First-principles data

With HSE06//r2SCAN+rVV10, we obtain for the reaction 1/2 Cl2(g) → Cl(surface) on Cl adsorbed on clean Ge(100)-p(2×2) with tilted dimers, 9.4 atoms/nm² (surface area of 1.28 nm² per cell) (remark: r2SCAN+rVV10 missed its lab check on metals; a rebuilt layer, which a real surface needn't reach) an average reaction energy from zero to this coverage of -1.67 eV and a ΔEr averaged over the coverage interval starting at 7.8 nm⁻² and ending at this coverage of -1.22 eV.